Ba3Lu2O7 (space group I4/mmm) was studied in DFT (r2SCAN), where its site-projected magnetic moment of Lu equals 0.16 Bohr magnetons.
Within DFT (r2SCAN), Y4ZnSe2S (space group P2/m) is found to have an imaginary part of the dielectric constant due to interband transitions at 0.5 eV of 43, an imaginary part of the dielectric constant due to interband transitions at 0.75 eV of 25, an imaginary part of the dielectric constant due to interband transitions at 1 eV of 23, an imaginary part of the dielectric constant due to interband transitions at 1.25 eV of 18, an imaginary part of the dielectric constant due to interband transitions at 1.5 eV of 15 and an imaginary part of the dielectric constant due to interband transitions at 2 eV of 8.3.
orthorhombic NbO<sub>2</sub> (space group Pbca, #61) was studied in DFT (r2SCAN), where its ω<sub>p</sub> equals 0.72 eV, its root mean square (RMS) electron velocity on the Fermi surface equals 1.39 ×10⁵ m/s, its ρλ equals 140 ×10⁻¹⁶ Ω m², its lowest plasma frequency ω<sub>p</sub> equals 0.15 eV, its maximum plasma energy ħω_p equals 0.92 eV and its resistivity scaling figure of merit ρλ for the best axis equals 87.0 ×10⁻¹⁶ Ω m².
rhombohedral Ra<sub>2</sub>PbThO<sub>6</sub> (space group R-3, #148) was studied in r2SCAN shifted to the HSE06 gap, where its n(0) equals 2.06, its high-frequency dielectric constant equals 4.25, its refractive index n (λ = 589 nm) equals 2.12, its zero-frequency electronic birefringence Δn(0) equals 0.012, its birefringence (λ = 589 nm) equals 0.012 and its Abbe no. equals 26.